DFT (r2SCAN) run on low-density amorphous InGaZnO4 (5.53 g/cm³), O atom (neighbours Ga at 1.86 Å (which has 4 O), Zn at 1.98 Å (2 O), Zn at 2.01 Å (5 O), In at 2.30 Å (5 O); 3.09 Å from the defect) at an O vacancy (charge +1; the missing O was bonded to 2 In, 1 Ga and 1 Zn; nearest metals Zn at 1.7 Å, Ga at 1.9 Å, In at 2.3 Å, In at 2.7 Å and Zn at 3.8 Å) (remark: not checked against measurements; a learned potential made the glass; this form is never the stable one in HSE06) finished: ¹⁷O isotropic hyperfine coupling constant = -37.9 MHz, principal ¹⁷O HFCC (smallest in magnitude) = -26.3 MHz, principal ¹⁷O hyperfine coupling constant of intermediate magnitude = -26.6 MHz, principal ¹⁷O hyperfine coupling constant of largest magnitude = -60.9 MHz
LAK on r2SCAN geometries run on Ga-Zn-O in the amorphous phase (Ga:Zn at. ratio 1:1), O atom (neighbours Ga at 1.86 Å (which has 4 O), Ga at 1.88 Å (4 O), Zn at 2.12 Å (5 O); H at 2.27 Å; 2.27 Å from the defect) at interstitial H (charge 0; as H on metal; nearest metals Zn at 1.8 Å, Zn at 1.9 Å, Ga at 2.5 Å, Ga at 3.2 Å and Zn at 3.5 Å) (remark: a learned potential made the glass; the structure isn't a minimum in HSE06; this form is never the stable one in HSE06) finished: ¹⁷O isotropic hyperfine coupling constant = -28.3 MHz, principal ¹⁷O HFCC (smallest in magnitude) = -12.1 MHz, principal ¹⁷O hyperfine coupling constant of intermediate magnitude = -12.6 MHz, principal ¹⁷O hyperfine coupling constant of largest magnitude = -60.1 MHz